{"compound": "CuZnZr", "space_group": "Imma", "system": "compare: structure", "method": "LDA against the same structure", "total energy in the local density approximation minus that of the lower structure in the attempt's report [meV per atom]": 63}
{"compound": "KMo₂O₆", "space_group": "P4/m", "method": "r²SCAN+U", "ΔE_f [eV/atom]": -2.04}